Crystal; Symmetry; Theory; Result
AgCd3GaS5; P1; HSE06; "calculated minimum direct band gap 2.12 eV; calculated fundamental gap including spin–orbit effects 2.11 eV"
(NO2)2(S3O10); Cc; HSE06; calculated minimum direct band gap 4.03 eV